Calculated properties

When Ag on Zn's site next to Al on Zn's site in wurtzite ZnO (P63mc) (charge +1, spin 1/2, about C1 symmetry, nucleus: Zn with 4 O at 1.96 to 1.99 Å, 3.36 Å from the atom with the most spin) is calculated with r2SCAN on HSE06 geometries (remark: the isotropic part lacks core polarization), the ⁶⁷Zn isotropic hyperfine interaction A_iso is -7.34 MHz and the ⁶⁷Zn dipolar hyperfine coupling T (A∥ = a_iso + 2T) is 1.09 MHz.